Relaxed structures from a DFT study of interstitial Ni at the Ga core of the perfect 60° dislocation in GaP (F-43m)

They can include metastable forms and reference structures, such as a clean host or a free molecule. Learned potentials proposed many of the starting structures, and made any amorphous part.

The defect in the dipole's cell (Ga288NiP288, charge -2), relaxed in r2SCAN:
577
Lattice="18.2202 -18.9769 -0.8794 21.7806 18.9769 0.4988 0 0 15.4207" pbc="T T T"
P 23.867 -0.415 -0.22
P 22.128 -3.568 0
Ga 17.623 -2.774 -0.014
Ga 24.35 -2.756 0.006
P 20.068 -6.729 0.144
Ga 22.288 -5.935 0.124
P 15.473 -3.614 0.069
P 19.849 -16.216 0.186
Ga 22.137 -15.419 0.188
P 22.296 -13.045 0.216
Ga 17.85 -12.265 0.246
Ga 24.57 -12.282 0.234
P 17.902 -9.9 0.246
P 24.622 -9.885 0.212
Ga 20.117 -9.097 0.203
Ga 26.877 -9.072 0.25
P 26.882 -6.654 0.185
Ga 15.636 -5.962 0.203
Ga 29.136 -5.753 0.242
P 29.17 -3.312 0.153
Ga 15.459 -15.443 0.251
P 15.636 -13.078 0.306
P 10.664 -0.669 0.266
Ga 13.523 -9.132 0.361
P 13.471 -6.802 0.361
Ga 11.187 -2.939 0.385
Ga 31.627 -2.609 0.428
P 11.329 -9.907 0.484
Ga 9.108 -6.145 0.59
P 38.899 -0.428 0.606
P 6.886 -6.799 0.696
P 9.098 -3.855 0.708
P 32.104 -0.31 0.727
Ga 34.437 0.403 0.678
Ga 4.986 -2.756 0.842
P 35.019 2.735 0.822
Ga 33.113 6.754 0.931
P 5.527 -0.436 1.034
Ga 7.872 0.292 1.044
Ga 1.173 0.415 0.996
Ga 30.934 3.788 1.012
P 30.895 6.095 1.032
P 8.49 2.626 1.107
Ga 28.671 9.861 1.131
P 28.764 3.023 1.171
Ga 10.912 3.315 1.232
P 10.881 5.772 1.212
Ga 26.517 6.774 1.243
P 13.134 9.083 1.231
P 26.467 9.109 1.239
P 24.346 5.933 1.325
Ga 13.127 6.659 1.283
P 19.877 9.068 1.333
Ga 15.393 9.872 1.298
Ga 22.093 9.875 1.314
P 22.15 12.238 1.336
P 15.457 12.259 1.293
Ga 17.727 13.031 1.342
Ga 24.363 13.064 1.301
P 15.624 2.72 1.414
Ga 17.843 3.533 1.446
Ga 24.5 3.579 1.394
P 17.697 5.904 1.363
Ga 19.917 6.701 1.364
P 17.926 15.397 1.388
P 24.539 15.419 1.374
Ga 20.207 16.205 1.407
P 13.864 -0.52 1.498
P 22.337 2.742 1.471
Ga 16.014 0.361 1.595
P 20.548 -0.425 1.686
P 27.287 -0.304 1.656
Ga 22.73 0.393 1.68
Ga 29.337 0.835 1.736
P 18.764 -3.578 1.934
Ga 20.954 -2.774 1.9
P 25.593 -3.501 1.973
Ga 14.348 -2.82 1.977
Ga 27.856 -2.626 2.01
Ga 18.777 -15.415 2.121
Ga 21.189 -12.251 2.144
P 21.244 -9.878 2.132
Ga 23.485 -9.088 2.129
P 16.746 -6.751 2.131
P 23.456 -6.706 2.066
Ga 18.936 -5.939 2.064
Ga 25.696 -5.883 2.09
P 16.536 -16.241 2.153
P 18.949 -13.049 2.164
Ga 14.575 -12.264 2.247
P 28 -9.916 2.197
Ga 16.802 -9.107 2.178
P 30.271 -6.609 2.206
P 14.609 -9.918 2.274
Ga 12.371 -6.044 2.306
Ga 32.568 -5.886 2.335
P 12.258 -3.723 2.291
Ga 10.225 -9.176 2.436
P 32.739 -3.513 2.354
Ga 35.075 -2.76 2.444
P 10.202 -6.868 2.491
P 35.605 -0.429 2.527
Ga 37.873 0.39 2.54
Ga 5.846 -5.977 2.646
Ni 31.473 0.639 2.571
P 5.935 -3.638 2.745
Ga 8.146 -2.979 2.674
Ga 33.997 3.604 2.762
P 34.156 5.944 2.838
P 2.212 -0.402 2.92
P 31.842 2.812 2.875
P 8.765 -0.711 2.997
Ga 4.502 0.406 2.956
P 5.011 2.746 2.992
Ga 7.363 3.471 3.028
P 7.466 5.869 3.048
Ga 29.806 6.811 2.99
P 29.773 9.125 3.038
Ga 9.752 6.628 3.118
Ga 12.011 9.935 3.139
P 12.173 2.606 3.197
Ga 27.723 3.674 3.196
P 14.304 5.882 3.233
P 27.625 6.013 3.152
P 16.522 9.07 3.235
P 23.188 9.08 3.233
Ga 25.379 9.91 3.167
P 25.413 12.251 3.211
Ga 12.621 0.234 3.316
P 25.603 2.784 3.328
Ga 14.411 3.49 3.301
P 21.042 5.911 3.295
Ga 16.546 6.688 3.275
Ga 23.237 6.721 3.252
Ga 18.763 9.86 3.258
P 18.828 12.23 3.269
Ga 21.068 13.036 3.27
P 21.267 15.399 3.327
Ga 23.511 16.236 3.314
P 19.009 2.74 3.395
Ga 21.202 3.548 3.377
P 17.195 -0.434 3.566
P 23.925 -0.405 3.633
Ga 19.372 0.384 3.566
Ga 26.102 0.465 3.579
Ga 17.62 -2.776 3.839
P 15.471 -3.616 3.923
P 22.133 -3.563 3.855
Ga 24.355 -2.752 3.86
P 19.854 -16.214 4.041
Ga 22.14 -15.417 4.043
P 20.071 -6.726 3.999
P 26.892 -6.639 4.042
Ga 22.291 -5.932 3.978
P 29.2 -3.254 4.017
Ga 15.497 -15.424 4.095
P 22.3 -13.043 4.071
Ga 17.861 -12.257 4.099
Ga 24.573 -12.278 4.089
P 17.907 -9.894 4.1
P 24.626 -9.88 4.067
Ga 20.122 -9.092 4.058
Ga 26.882 -9.063 4.105
Ga 15.633 -5.965 4.057
Ga 29.149 -5.721 4.104
P 10.664 -0.667 4.12
P 15.65 -13.065 4.157
Ga 13.518 -9.138 4.215
P 13.469 -6.806 4.216
Ga 11.187 -2.936 4.24
Ga 29.911 0.341 4.191
P 11.323 -9.916 4.343
Ga 31.742 -2.605 4.29
Ga 9.107 -6.141 4.444
P 32.405 -0.308 4.352
P 38.912 -0.427 4.466
Ga 34.664 0.433 4.478
P 6.885 -6.791 4.55
P 9.098 -3.852 4.562
P 35.064 2.768 4.65
Ga 4.984 -2.755 4.697
Ga 30.897 3.762 4.797
Ga 33.1 6.742 4.783
P 5.522 -0.434 4.888
Ga 7.87 0.292 4.899
Ga 1.182 0.416 4.854
P 30.881 6.071 4.899
P 8.489 2.626 4.962
Ga 28.668 9.87 4.983
Ga 10.912 3.315 5.086
P 10.882 5.772 5.066
Ga 13.128 6.658 5.137
Ga 26.498 6.806 5.06
P 13.135 9.082 5.086
P 26.458 9.132 5.076
P 28.768 2.903 5.153
Ga 24.489 3.572 5.249
P 17.698 5.904 5.216
P 24.342 5.931 5.173
Ga 19.918 6.701 5.217
P 19.877 9.069 5.187
Ga 15.394 9.869 5.154
Ga 22.095 9.876 5.165
P 22.149 12.239 5.19
P 15.459 12.256 5.152
Ga 17.728 13.028 5.199
Ga 24.364 13.062 5.154
P 17.932 15.394 5.249
P 24.536 15.419 5.228
P 15.626 2.721 5.268
P 22.325 2.743 5.318
Ga 17.844 3.533 5.298
Ga 20.212 16.207 5.265
P 13.866 -0.519 5.352
Ga 16.016 0.362 5.449
P 20.533 -0.429 5.523
Ga 22.71 0.394 5.504
P 27.171 -0.33 5.628
P 18.76 -3.58 5.788
P 25.579 -3.513 5.832
Ga 14.349 -2.819 5.832
Ga 20.949 -2.777 5.751
P 23.451 -6.712 5.922
Ga 18.935 -5.941 5.918
Ga 25.688 -5.89 5.945
Ga 27.836 -2.629 5.871
P 16.545 -16.238 6.009
Ga 18.785 -15.414 5.979
P 18.952 -13.049 6.019
Ga 21.191 -12.252 6
P 21.244 -9.88 5.987
Ga 16.804 -9.106 6.033
Ga 23.484 -9.091 5.984
P 16.745 -6.752 5.985
Ga 14.587 -12.261 6.1
P 14.61 -9.916 6.128
P 28 -9.915 6.052
P 30.273 -6.611 6.061
P 12.259 -3.721 6.146
Ga 12.372 -6.042 6.16
Ga 32.57 -5.898 6.197
P 32.754 -3.525 6.241
Ga 10.224 -9.17 6.29
P 10.203 -6.863 6.346
Ga 35.087 -2.761 6.306
P 35.641 -0.433 6.406
Ga 37.899 0.391 6.412
Ga 31.622 0.594 6.403
Ga 5.846 -5.975 6.502
Ga 8.146 -2.978 6.53
Ga 29.069 0.779 6.45
P 5.934 -3.636 6.6
Ga 34.084 3.609 6.611
P 31.883 2.921 6.716
P 34.167 5.947 6.688
P 2.212 -0.401 6.782
Ga 4.502 0.406 6.814
P 5.011 2.747 6.849
Ga 29.789 6.827 6.836
P 8.764 -0.711 6.853
Ga 7.363 3.471 6.884
P 7.467 5.87 6.904
P 29.771 9.139 6.891
Ga 27.649 3.811 6.999
P 27.579 6.114 6.989
Ga 9.752 6.628 6.973
Ga 12.012 9.932 6.992
Ga 25.379 9.907 7.022
P 12.174 2.606 7.052
P 14.306 5.881 7.087
P 21.042 5.911 7.149
Ga 16.547 6.687 7.131
Ga 23.237 6.724 7.101
P 16.524 9.068 7.092
P 23.187 9.082 7.086
Ga 18.764 9.859 7.114
P 18.83 12.229 7.127
P 25.413 12.25 7.065
Ga 21.069 13.036 7.127
Ga 12.621 0.234 7.17
P 19.006 2.739 7.249
P 25.581 2.78 7.182
Ga 14.412 3.489 7.155
Ga 21.198 3.547 7.231
P 21.267 15.4 7.186
Ga 23.512 16.236 7.171
P 17.199 -0.434 7.421
Ga 19.378 0.384 7.419
P 23.781 -0.432 7.495
Ga 25.916 0.418 7.461
P 22.115 -3.578 7.71
Ga 17.621 -2.776 7.695
Ga 24.331 -2.761 7.713
Ga 22.282 -5.942 7.833
P 15.471 -3.614 7.778
P 19.855 -16.215 7.901
Ga 22.141 -15.418 7.901
P 22.299 -13.044 7.928
Ga 24.572 -12.28 7.945
P 24.625 -9.883 7.922
Ga 20.118 -9.098 7.913
P 20.064 -6.733 7.854
P 26.886 -6.646 7.897
Ga 15.635 -5.963 7.913
P 29.183 -3.281 7.872
Ga 15.5 -15.432 7.953
P 15.648 -13.071 8.013
Ga 17.86 -12.261 7.954
P 17.903 -9.899 7.956
Ga 26.88 -9.067 7.961
Ga 29.142 -5.737 7.958
P 10.663 -0.666 7.975
Ga 13.523 -9.132 8.07
P 13.47 -6.802 8.071
Ga 11.187 -2.936 8.095
Ga 31.671 -2.646 8.149
P 11.328 -9.906 8.194
Ga 9.108 -6.14 8.3
P 38.913 -0.427 8.344
P 6.885 -6.789 8.407
P 9.099 -3.851 8.417
P 32.379 -0.361 8.362
Ga 34.64 0.392 8.35
P 35.069 2.74 8.515
Ga 4.985 -2.754 8.553
Ga 33.113 6.755 8.634
P 5.522 -0.434 8.746
Ga 1.183 0.414 8.721
Ga 30.878 3.798 8.684
P 30.891 6.1 8.734
Ga 7.87 0.292 8.755
P 8.489 2.626 8.818
Ga 28.667 9.872 8.841
P 28.691 3.114 8.928
Ga 10.913 3.315 8.942
P 10.882 5.771 8.921
Ga 26.487 6.822 8.939
P 13.136 9.08 8.94
P 26.454 9.144 8.944
Ga 29.107 0.829 9.001
P 24.333 5.941 9.032
Ga 13.129 6.656 8.992
P 19.878 9.069 9.043
Ga 15.396 9.866 9.013
Ga 22.095 9.875 9.021
P 22.15 12.239 9.046
P 15.46 12.252 9.013
Ga 24.364 13.063 9.009
P 15.626 2.72 9.123
Ga 24.471 3.584 9.087
P 17.699 5.903 9.072
Ga 19.919 6.701 9.072
Ga 17.729 13.027 9.058
P 17.933 15.394 9.115
P 24.537 15.42 9.085
Ga 20.214 16.207 9.127
P 13.867 -0.519 9.207
P 22.313 2.746 9.178
Ga 17.844 3.532 9.155
Ga 16.017 0.361 9.304
P 20.51 -0.432 9.399
P 27.142 -0.315 9.406
Ga 22.677 0.395 9.394
P 18.756 -3.583 9.645
Ga 20.945 -2.778 9.609
P 25.574 -3.51 9.68
Ga 14.349 -2.819 9.687
Ga 27.824 -2.609 9.711
Ga 18.781 -15.416 9.837
P 21.242 -9.881 9.843
Ga 23.483 -9.093 9.84
P 16.743 -6.754 9.841
P 23.449 -6.713 9.776
Ga 18.933 -5.943 9.774
Ga 25.686 -5.889 9.799
P 16.54 -16.241 9.871
P 18.95 -13.051 9.876
Ga 21.189 -12.253 9.856
P 27.999 -9.919 9.906
Ga 16.802 -9.108 9.888
P 30.27 -6.619 9.914
Ga 14.583 -12.262 9.954
P 14.609 -9.918 9.983
Ga 12.372 -6.042 10.015
P 12.258 -3.721 10.001
Ga 10.226 -9.171 10.145
Ga 32.564 -5.895 10.053
P 32.725 -3.517 10.099
P 10.203 -6.864 10.201
Ga 35.07 -2.764 10.166
Ga 31.229 0.648 10.195
P 35.602 -0.433 10.293
Ga 37.874 0.389 10.283
Ga 5.846 -5.974 10.358
Ga 8.148 -2.977 10.385
P 5.936 -3.635 10.455
Ga 34.064 3.607 10.455
P 34.163 5.945 10.539
P 2.211 -0.404 10.647
P 31.87 2.908 10.558
P 8.767 -0.71 10.707
Ga 4.501 0.405 10.674
P 5.01 2.746 10.707
Ga 7.362 3.469 10.74
Ga 29.796 6.82 10.692
P 29.773 9.134 10.745
P 7.466 5.868 10.76
Ga 9.751 6.625 10.829
Ga 12.011 9.926 10.847
P 12.175 2.605 10.908
Ga 27.63 3.796 10.859
P 14.307 5.879 10.943
P 27.586 6.105 10.86
P 16.526 9.064 10.949
P 23.186 9.084 10.945
Ga 25.376 9.916 10.886
P 25.413 12.256 10.925
Ga 12.624 0.234 11.026
P 25.561 2.808 11.035
Ga 14.413 3.488 11.012
P 21.039 5.913 11.009
Ga 16.549 6.684 10.987
Ga 23.233 6.726 10.963
Ga 18.766 9.858 10.971
P 18.831 12.228 10.984
Ga 21.071 13.034 10.984
P 21.268 15.398 11.047
Ga 23.513 16.233 11.03
P 19.004 2.74 11.11
Ga 21.194 3.551 11.091
P 17.189 -0.435 11.283
P 23.857 -0.408 11.346
Ga 19.363 0.384 11.288
Ga 26.003 0.482 11.278
P 15.47 -3.616 11.634
P 22.123 -3.568 11.565
Ga 17.619 -2.777 11.552
Ga 24.341 -2.75 11.565
P 20.067 -6.73 11.709
P 26.881 -6.652 11.749
Ga 22.285 -5.936 11.688
P 29.164 -3.295 11.714
P 19.847 -16.216 11.759
Ga 15.48 -15.437 11.807
Ga 22.136 -15.42 11.757
P 22.296 -13.046 11.784
Ga 17.855 -12.263 11.81
Ga 24.57 -12.282 11.8
P 17.902 -9.899 11.811
P 24.622 -9.886 11.777
Ga 20.118 -9.097 11.768
Ga 26.877 -9.072 11.815
Ga 15.634 -5.965 11.769
Ga 29.136 -5.748 11.808
P 10.666 -0.666 11.831
P 15.641 -13.074 11.868
Ga 13.521 -9.136 11.926
P 13.469 -6.805 11.926
P 11.326 -9.913 12.049
Ga 11.188 -2.936 11.951
Ga 31.622 -2.626 12.005
P 32.172 -0.296 12.141
Ga 9.109 -6.14 12.155
P 38.891 -0.428 12.209
Ga 34.502 0.406 12.193
P 6.886 -6.791 12.261
P 9.099 -3.851 12.273
Ga 4.988 -2.756 12.409
P 35.041 2.74 12.364
Ga 30.906 3.776 12.529
Ga 33.112 6.746 12.49
P 5.528 -0.436 12.601
Ga 7.874 0.291 12.61
Ga 1.169 0.414 12.58
P 30.891 6.082 12.591
P 8.491 2.625 12.673
P 28.732 3.029 12.735
Ga 28.669 9.871 12.696
Ga 10.913 3.314 12.797
P 10.882 5.77 12.777
Ga 13.128 6.654 12.847
Ga 26.49 6.825 12.799
P 13.135 9.077 12.795
P 26.455 9.146 12.803
P 17.699 5.903 12.931
P 24.336 5.944 12.891
Ga 19.919 6.7 12.932
P 19.879 9.068 12.9
Ga 15.394 9.865 12.865
Ga 22.096 9.874 12.88
P 22.152 12.236 12.903
P 15.459 12.252 12.864
Ga 17.727 13.028 12.913
Ga 24.366 13.059 12.871
P 24.541 15.416 12.942
P 15.626 2.72 12.982
P 22.316 2.746 13.036
Ga 17.845 3.532 13.014
Ga 24.471 3.588 12.959
P 17.923 15.394 12.972
Ga 20.205 16.205 12.982
P 13.865 -0.519 13.066
P 20.532 -0.428 13.249
Ga 16.015 0.361 13.165
Ga 22.706 0.397 13.236
P 27.157 -0.347 13.25
P 18.761 -3.58 13.501
P 25.576 -3.514 13.535
Ga 14.349 -2.819 13.544
Ga 20.95 -2.775 13.466
Ga 29.067 0.869 13.484
P 23.448 -6.713 13.631
Ga 18.935 -5.94 13.629
Ga 27.838 -2.655 13.58
P 16.515 -16.244 13.728
Ga 18.764 -15.419 13.692
P 18.943 -13.053 13.731
Ga 21.184 -12.255 13.711
P 21.24 -9.882 13.698
Ga 16.803 -9.107 13.744
Ga 23.481 -9.094 13.695
P 16.745 -6.752 13.696
Ga 25.687 -5.895 13.654
Ga 14.583 -12.261 13.812
P 14.61 -9.916 13.839
P 27.998 -9.92 13.761
P 30.269 -6.621 13.766
Ga 12.372 -6.043 13.871
Ga 32.561 -5.886 13.898
P 12.259 -3.722 13.856
P 32.714 -3.509 13.935
Ga 10.226 -9.173 14
Ga 35.048 -2.752 14.015
P 10.203 -6.866 14.055
P 35.503 -0.411 14.14
Ga 37.809 0.39 14.129
Ga 5.847 -5.979 14.215
Ga 8.147 -2.98 14.241
Ga 31.357 0.641 14.186
P 5.936 -3.639 14.312
Ga 34.074 3.611 14.322
P 31.879 2.93 14.435
P 34.164 5.949 14.399
P 2.218 -0.405 14.492
Ga 4.505 0.405 14.525
Ga 29.805 6.815 14.548
P 8.766 -0.712 14.563
P 5.012 2.746 14.56
Ga 7.363 3.47 14.594
P 7.466 5.868 14.614
P 29.774 9.13 14.598
Ga 27.669 3.767 14.695
P 27.602 6.079 14.7
Ga 9.751 6.626 14.683
Ga 12.011 9.927 14.7
P 12.173 2.605 14.763
P 14.304 5.881 14.799
Ga 16.546 6.686 14.843
Ga 23.238 6.725 14.823
P 16.523 9.067 14.803
P 23.188 9.082 14.803
Ga 18.764 9.858 14.825
Ga 25.382 9.903 14.751
P 18.83 12.227 14.837
P 25.416 12.246 14.785
Ga 21.07 13.033 14.838
Ga 12.62 0.233 14.882
P 25.588 2.791 14.884
Ga 14.41 3.489 14.868
P 21.044 5.911 14.866
P 21.27 15.395 14.896
Ga 23.513 16.234 14.881
P 19.01 2.74 14.967
Ga 21.202 3.548 14.952
P 17.201 -0.432 15.138
Ga 19.381 0.385 15.142
Ga 26.016 0.458 15.161
